compound & system & functional & remark & result \\
\hline
Mn solute at the Σ13(320)[001] symmetric tilt grain boundary of fcc Cu & occupying Cu lattice sites, 4.34 solutes per nm² & PBEsol + Landauer transport & the same calculation in r2SCAN missed its lab check on pure metals' clean boundaries; what a magnetic solute adds depends strongly on the functional; may not be converged & segregation-induced change in GB specific resistance 0.153 fΩ m²; specific resistance 0.268 fΩ m²; 1 − T̄ (T̄ = mean electron transmission probability) 23.8 %; Landauer G/A 0.8882 ×10¹⁵ S/m² \\
sulfur occupying aluminum sites at a Σ7 (321)/[$\bar{1}$11] symmetrical tilt boundary in RuAl with the CsCl structure & boundary loaded with 1.0 solute atoms per nm² & r2SCAN + Landauer transport & this method missed its lab check on pure metals' clean boundaries; may not be converged & segregation-induced change in GB specific resistance -0.090 fΩ m²; specific resistance 1.03 fΩ m²; 1 − T̄ (T̄ = mean electron transmission probability) 58.4 %; Landauer G/A 0.5682 ×10¹⁵ S/m² \\
fluorite CoSi$_2$ Σ11 (113)[1$\bar{1}$0] symmetric tilt boundary with Ru replacing Co & boundary loaded with 1.07 solute atoms per nm² & LAK + Landauer transport & the same calculation in r2SCAN missed its lab check on pure metals' clean boundaries; may not be converged & segregation-induced change in GB specific resistance -0.26 fΩ m²; specific resistance 1.80 fΩ m²; 1 − T̄ (T̄ = mean electron transmission probability) 58.9 %; Landauer G/A 0.3266 ×10¹⁵ S/m² \\
interstitial H at the Σ3 (112)[1-10] symmetric tilt grain boundary in CsCl-type NiAl & 1.24 solute atoms per nm² & r2SCAN + Landauer transport & this method missed its lab check on pure metals' clean boundaries & segregation-induced change in GB specific resistance 0.010 fΩ m²; specific resistance 0.300 fΩ m²; 1 − T̄ (T̄ = mean electron transmission probability) 23.9 %; Landauer G/A 0.7972 ×10¹⁵ S/m² \\
N at a (10$\bar{1}$2)[1$\bar{2}$10] STGB in hcp Ru & interstitial, 2.92 solute atoms/nm² & PBEsol + Landauer transport & the same calculation in r2SCAN missed its lab check on pure metals' clean boundaries; may not be converged & segregation-induced change in GB specific resistance -0.016 fΩ m²; specific resistance 0.528 fΩ m²; 1 − T̄ (T̄ = mean electron transmission probability) 47.7 %; Landauer G/A 0.9041 ×10¹⁵ S/m² \\
manganese substituted on the Cu sublattice at the symmetric (101)[010] tilt grain boundary in θ-CuAl$_2$ & boundary loaded with 4.34 solute atoms per nm² & PBEsol + Landauer transport & the same calculation in r2SCAN missed its lab check on pure metals' clean boundaries; a lower structure of the clean boundary exists; the solute hardly binds there; the solute's site lies off the boundary plane; the functionals differ widely on the added resistance; what a magnetic solute adds depends strongly on the functional; the functionals differ on the solute's moment; may not be converged & segregation-induced change in GB specific resistance 0.583 fΩ m²; specific resistance 1.22 fΩ m²; 1 − T̄ (T̄ = mean electron transmission probability) 55.2 %; Landauer G/A 0.4527 ×10¹⁵ S/m² \\
Ti substituting for Sc at the Σ5 (210)[001] symmetric tilt grain boundary in L12 Al3Sc & 0.89 solute atoms per nm² & PBEsol + Landauer transport & the same calculation in r2SCAN missed its lab check on pure metals' clean boundaries; may not be converged & segregation-induced change in GB specific resistance 0.020 fΩ m²; specific resistance 1.50 fΩ m²; 1 − T̄ (T̄ = mean electron transmission probability) 46.5 %; Landauer G/A 0.3094 ×10¹⁵ S/m² \\
phosphorus at the Σ3 (111) coherent twin boundary with a [1$\bar{1}$0] tilt axis in fcc iridium & occupying Ir lattice sites, 1.3 solutes per nm² & PBEsol + Landauer transport & the same calculation in r2SCAN missed its lab check on pure metals' clean boundaries; may not be converged & segregation-induced change in GB specific resistance 0.116 fΩ m²; specific resistance 0.212 fΩ m²; 1 − T̄ (T̄ = mean electron transmission probability) 28.9 %; Landauer G/A 1.362 ×10¹⁵ S/m² \\
interstitial O impurity at the (1 $\bar{4}$ 0)/($\bar{1}$0 $\bar{2}$ 7) asymmetric Σ51 boundary, 48.9°, in bcc Mo & rank 89 among 121 sites, lowest MLIP energy first, solute density 0.81 nm⁻² & r2SCAN + Landauer transport & this method missed its lab check on pure metals' clean boundaries & segregation-induced change in GB specific resistance 0.026 fΩ m²; specific resistance 1.05 fΩ m²; electron reflection coefficient R (mean), (1 $\bar{4}$ 0) side incidence 57.0 %; electron reflection coefficient R (mean), ($\bar{1}$0 $\bar{2}$ 7) side incidence 54.8 %; Landauer G/A 0.5348 ×10¹⁵ S/m² \\
fcc Rh Σ27 (1 $\bar{4}$ 1)/($\bar{1}$1 $\bar{4}$ 5) asymmetric grain boundary (θ = 35.4°) with interstitial C & rank 41 among 129 sites, lowest MLIP energy first, solute density 1.09 nm⁻² & r2SCAN + Landauer transport & this method missed its lab check on pure metals' clean boundaries & segregation-induced change in GB specific resistance 0.025 fΩ m²; specific resistance 0.470 fΩ m²; electron reflection coefficient R (mean), (1 $\bar{4}$ 1) side incidence 52.7 %; electron reflection coefficient R (mean), ($\bar{1}$1 $\bar{4}$ 5) side incidence 52.3 %; Landauer G/A 1.118 ×10¹⁵ S/m² \\
substitutional Al (Ni site) at the (110) twin boundary of NiSi in the MnP structure & boundary loaded with 2.94 solute atoms per nm² & LAK + Landauer transport & the same calculation in r2SCAN missed its lab check on pure metals' clean boundaries; the solute changed the boundary's structure; may not be converged & segregation-induced change in GB specific resistance 0.13 fΩ m²; specific resistance 1.31 fΩ m²; 1 − T̄ (T̄ = mean electron transmission probability) 44.0 %; Landauer G/A 0.3355 ×10¹⁵ S/m² \\
S substituting for Mo at the (112)[1-10] symmetric tilt grain boundary in C11b MoSi2 & 4.89 solute atoms per nm² & PBEsol + Landauer transport & the same calculation in r2SCAN missed its lab check on pure metals' clean boundaries; the functionals differ widely on the added resistance; may not be converged; sensitive to the cell, as the crystal has few channels & segregation-induced change in GB specific resistance 8.5 fΩ m²; specific resistance 22.2 fΩ m²; 1 − T̄ (T̄ = mean electron transmission probability) 76.3 %; Landauer G/A 0.03429 ×10¹⁵ S/m² \\